Simulation summary

We ran PET-OMat-S (machine-learned potential) on Ni2AuIn (space group P4/mmm) and found that its elastic tensor component C44 is 79.47 GPa, its Poisson's ratio (Voigt–Reuss–Hill average) is 0.329, its polycrystalline P-wave velocity is 4.235 km s⁻¹, its polycrystalline shear wave velocity is 2.140 km s⁻¹ and its Debye temperature (elastic) is 291.0 K.
We ran r2SCAN on Ba2Sb (space group Fm-3m) and found that its elastic tensor component C44 is 7.35 GPa, its Poisson's ratio (Voigt–Reuss–Hill average) is 0.327, its polycrystalline P-wave velocity is 2.910 km s⁻¹, its polycrystalline shear wave velocity is 1.476 km s⁻¹ and its Debye temperature (elastic) is 136.7 K.
When ScZnNiIn (space group F-43m) is calculated with optPBE-vdW, the elastic tensor component C44 is 57.32 GPa, the Poisson's ratio (Voigt–Reuss–Hill average) is 0.338, the polycrystalline P-wave velocity is 4.443 km s⁻¹, the polycrystalline shear wave velocity is 2.196 km s⁻¹ and the Debye temperature (elastic) is 286.3 K.
When Ge₉Si₅ (space group R3m) is calculated with PET-OMAD-S (machine-learned potential), the elastic tensor component C44 is 38.87 GPa, the Poisson's ratio (Voigt–Reuss–Hill average) is 0.247, the calculated Vickers hardness (empirical relation) is 6.619 GPa, the polycrystalline P-wave velocity is 5.479 km s⁻¹, the polycrystalline shear wave velocity is 3.174 km s⁻¹ and the Debye temperature (elastic) is 376.3 K.
We ran Stillinger-Weber (force field) on ordered Zn₀.₂₅Hg₀.₇₅S (space group R3m) and found that its elastic tensor component C44 is 23.27 GPa, its Poisson's ratio (Voigt–Reuss–Hill average) is 0.348, its polycrystalline P-wave velocity is 4.046 km s⁻¹, its polycrystalline shear wave velocity is 1.955 km s⁻¹ and its Debye temperature (elastic) is 227.8 K.
We ran PET-MAD-S 1.6 (machine-learned potential) on ordered Cs₀.₅Rb₀.₅SrBi (space group P4mm) and found that its elastic tensor component C44 is 5.18 GPa, its Poisson's ratio (Voigt–Reuss–Hill average) is 0.240, its polycrystalline P-wave velocity is 2.323 km s⁻¹, its polycrystalline shear wave velocity is 1.358 km s⁻¹ and its Debye temperature (elastic) is 122.4 K.
When Mg₃Ti₂ (space group R-3m) is calculated with SevenNet-l3i5 (machine-learned potential), the elastic tensor component C44 is 10.18 GPa, the Poisson's ratio (Voigt–Reuss–Hill average) is 0.415, the polycrystalline P-wave velocity is 4.963 km s⁻¹, the polycrystalline shear wave velocity is 1.891 km s⁻¹ and the Debye temperature (elastic) is 234.2 K.
When potassium orthotungstate (space group Fd-3m) is calculated with PBEsol, the elastic tensor component C44 is 16.25 GPa, the Poisson's ratio (Voigt–Reuss–Hill average) is 0.288, the polycrystalline P-wave velocity is 4.024 km s⁻¹, the polycrystalline shear wave velocity is 2.194 km s⁻¹ and the Debye temperature (elastic) is 280.7 K.
When VMnF6 (space group R-3) is calculated with PET-OMat-S (machine-learned potential) (remark: not the ground state), the elastic tensor component C44 is 7.91 GPa, the Poisson's ratio (Voigt–Reuss–Hill average) is 0.149, the polycrystalline P-wave velocity is 2.912 km s⁻¹, the polycrystalline shear wave velocity is 1.870 km s⁻¹ and the Debye temperature (elastic) is 248.4 K.
When LuInB₂O₆ (space group R-3) is calculated with PET-OMAD-S (machine-learned potential), the elastic tensor component C44 is 53.52 GPa, the Poisson's ratio (Voigt–Reuss–Hill average) is 0.320, the polycrystalline P-wave velocity is 5.854 km s⁻¹, the polycrystalline shear wave velocity is 3.015 km s⁻¹ and the Debye temperature (elastic) is 451.6 K.
We ran PET-MAD-S 1.6 (machine-learned potential) on Mo2InC (space group R3m) and found that its elastic tensor component C44 is 83.74 GPa, its Poisson's ratio (Voigt–Reuss–Hill average) is 0.292, its polycrystalline P-wave velocity is 5.601 km s⁻¹, its polycrystalline shear wave velocity is 3.036 km s⁻¹ and its Debye temperature (elastic) is 411.5 K.
When V₄InGeN₂ (space group P-6m2) is calculated with PET-OMat-S (machine-learned potential), the elastic tensor component C44 is 107.0 GPa, the Poisson's ratio (Voigt–Reuss–Hill average) is 0.256, the polycrystalline P-wave velocity is 6.413 km s⁻¹, the polycrystalline shear wave velocity is 3.675 km s⁻¹ and the Debye temperature (elastic) is 522.6 K.